First-principles data

With DFT-r2SCAN, we obtain for Ag3 Ba1 Ca2 (No. 123) a width of the photon-energy range with hyperbolic dispersion of 0.00 eV and an interband ε_2 averaged over 800–2500 nm of 15.
Calculations on Ge4 Ni3 Ru1 Y2 (No. 115) with DFT-r2SCAN yield a width of the photon-energy range with hyperbolic dispersion of 0.00 eV and an interband ε_2 averaged over 800–2500 nm of 37.